DFT results

Task: estimate the DFT-r2SCAN result for Al$_{2}$Pd$_{5}$Mg [Fmmm, #69].
Answer: density of states within about 0.4 eV of the Fermi energy 0.331 states/eV per atom